Simulation summary

| crystal | system | method | remark | result |
|---|---|---|---|---|
| dissociation of adsorbed SiH₄ into adsorbed SiH₃ and H on Ru(101̄1) | - | RPBE//rev-vdW-DF2 | a stray imaginary mode, so a lower structure may lie near; it probably has a faster way to split; no saddle was found on the path; further bonds break past the saddle | E_a along the proposed path (from the adsorbed reactant) 0.00 eV; maximum energy along the proposed reaction path, relative to the gas-phase reactant -1.60 eV |
| reaction Co(tmeda)* → Co* + tmeda* on Al/Co-terminated CoAl(110) | tmeda: tetramethylethylenediamine | rev-vdW-DF2 | this method missed its lab check; the program warned about an electronic state; no saddle was found on the path | E_a along the proposed path (from the adsorbed reactant) 1.46 eV |
| dissociation of adsorbed SiH₃Br into adsorbed SiH₃ and Br on Mo(110) | - | rev-vdW-DF2 | this method missed its lab check; it probably has a faster way to split; no saddle, as the path falls straight to the products | E_a along the proposed path (from the adsorbed reactant) 0.07 eV; maximum energy along the proposed reaction path, relative to the gas-phase reactant -2.47 eV |
| reaction RhCp(CO)2* → Rh(CO)2* + (Cp)* on Rh(211) | - | RPBE//rev-vdW-DF2 | a bond is so stretched that an adsorbate may be little more than its pieces; it probably has a faster way to split; no saddle was found on the path | E_a along the proposed path (from the adsorbed reactant) 0.14 eV |
| the reaction SiHI3* → SiI3* + H* on Cu(111) | - | rev-vdW-DF2 | this method missed its lab check; it probably has a faster way to split; no saddle was found on the path; further bonds break past the saddle | E_a along the proposed path (from the adsorbed reactant) 0.18 eV; maximum energy along the proposed reaction path, relative to the gas-phase reactant -0.68 eV |
| elementary step Ti(CH₃)Cl₂* + * → Ti(CH₃)Cl* + Cl* on Al₃Ti(110) with Al termination | - | rev-vdW-DF2 | this method missed its lab check; no saddle was found on the path | E_a along the proposed path (from the adsorbed reactant) 0.39 eV |
| the reaction AlHCl* → AlH* + Cl* on Al-terminated Al3Ta(110) | - | RPBE//rev-vdW-DF2 | no saddle was found on the path | E_a along the proposed path (from the adsorbed reactant) 0.50 eV |
| Mo((CH₃)₃CNH₂)(NH)(ad) → Mo(NH)(ad) + (CH₃)₃CNH₂(ad) (β-Mo₂N(001) slab, Mo/N termination) | - | RPBE//rev-vdW-DF2 | no saddle, and the path may rise further | E_a along the proposed path (from the adsorbed reactant) 0.79 eV |